We ran r²SCAN+rVV10 on the Pnnm CuSe$_{2}$(010)/P6$_{3}$/mmc V$_{2}$AlC(0001) interface and found that its interfacial work of separation is 3.90 J/m^2, its smallest cross-interface atomic separation is 2.39 Å and its ΔΦ (film relative to the substrate) is 0.317 eV.

When Fm$\bar{3}$m PbS(110) deposited on I$\bar{4}$2d CuGaS$_{2}$(110) is calculated with r²SCAN+rVV10 with HSE06 band edges, the valence-band offset (film minus the substrate) is 0.137 eV and the conduction-band offset (film minus the substrate) is -1.60 eV.

When AlFe$_{2}$Tm$_{6}$ (#71) is calculated with r2SCAN meta-GGA (remark: 4f moments left out), the volume increase of the magnetic state relative to the nonmagnetic state is 2.98 % and the Σ$_{M}$ is 0.90 %.

When the junction between PbTiO3 and Na0.5K0.5TaO3 on Na0.5K0.5TaO3(001) is calculated with a dielectric-dependent hybrid + SOC (remark: this method failed a lab check: barrier for electrons), the conduction-band offset (second layer minus the first layer) is 0.249 eV.

We ran r²SCAN+rVV10 on the R$\bar{3}$m YOF(0001)/P6$_{3}$/mmc MoSe$_{2}$(0001) interface, coincidence cell 2 and found that its interfacial work of separation is 0.279 J/m^2, its smallest cross-interface atomic separation is 3.01 Å and its interfacial dipole is 0.0363 eV.

When Pm-3m VRh3(100) on Pnma Sb2S3(100) is calculated with r²SCAN+rVV10 (remark: this method failed a lab check: work of separation), the interfacial work of separation is 3.14 J/m^2.

When the AgMo–a-ZrO$_{2}$ interface is calculated with r2SCAN meta-GGA (remark: a learned potential made the glass; this method failed a lab check: effective work function on HfO₂), the Φ$_{m}$,eff is 4.00 eV.

We ran r²SCAN+rVV10 with HSE06 band edges on a Pm$\bar{3}$m TiTc(100)/6H SiC(10$\bar{1}$0) stack (remark: this method failed a lab check: a barrier's change between two metals on one substrate) and found that its electron Schottky barrier is 1.41 eV and its hole Schottky barrier is 1.50 eV.

We ran r²SCAN+rVV10 with HSE06 band edges on Pm-3n Nb3Au(100) on Pnma Sb2Se3(100) (remark: this method failed a lab check: a barrier's change between two metals on one substrate) and found that its electron Schottky barrier is 0.659 eV and its hole Schottky barrier is 0.682 eV.

We ran r²SCAN+rVV10 on I4/mmm NbPd3(001) on Fm-3m Pd(100) and found that its interfacial work of separation is 5.93 J/m^2, its smallest cross-interface atomic separation is 2.71 Å and its ΔΦ (film relative to the substrate) is -0.387 eV.

We ran r²SCAN+rVV10 on the Im$\bar{3}$m Cr(111)/Fm$\bar{3}$m Cs$_{2}$PbCl$_{6}$(111) interface (remark: this method failed a lab check: work of separation) and found that its interfacial work of separation is 2.38 J/m^2.

We ran a dielectric-dependent hybrid + SOC on the junction between SrSnO$_{3}$ and SrSn$_{0.75}$Hf$_{0.25}$O$_{3}$ on Sr$_{0.5}$Pb$_{0.5}$HfO$_{3}$(001) and found that its valence-band offset (first layer minus the second layer) is -0.00306 eV, its calculated E$_{g}$(first layer) is 4.06 eV and its calculated E$_{g}$(second layer) is 5.12 eV.